{"formula": "isolated (HO)₃Si–OSiH₃ molecule", "xc": "ωB97M-V (Psi4, def2-TZVPD, basis: jun-cc-pV(Q+d)Z)", "dissociation energy of the Si–O bond [eV]": 6.163}
{"formula": "F2(HO)Si-OSiF3", "xc": "CCSD(T) at the basis limit", "dissociation energy of the Si–O bond [eV]": 6.655}
{"formula": "F2(HO)Si-OH", "xc": "CCSD(T) at the basis limit", "dissociation energy of the Si–O bond [eV]": 6.064, "energy change on reaction with one fluorine atom [eV]": -1.129, "energy of reaction with the CF radical [eV]": -2.155}
{"formula": "isolated (HO)₃Si–OH molecule", "xc": "ωB97M-V (Psi4, def2-TZVPD, basis: jul-cc-pV(5+d)Z)", "dissociation energy of the Si–O bond [eV]": 5.941}
{"formula": "(H3C)3Si-OH", "xc": "CCSD(T) at the basis limit", "dissociation energy of the Si–O bond [eV]": 5.689, "energy change on reaction with one fluorine atom [eV]": -1.291, "energy of reaction with the CF radical [eV]": -2.317}
{"formula": "F3Si-OSiH3", "xc": "CCSD(T) at the basis limit", "dissociation energy of the Si–O bond [eV]": 6.398, "energy change on reaction with one fluorine atom [eV]": -0.783, "energy of reaction with the CF radical [eV]": -1.659}
{"formula": "isolated HF₂Si–OSiF₃ molecule", "xc": "CCSD(T) at the basis limit", "dissociation energy of the Si–O bond [eV]": 6.590, "energy change on reaction with one fluorine atom [eV]": -0.569, "energy of reaction with the CF radical [eV]": -1.014}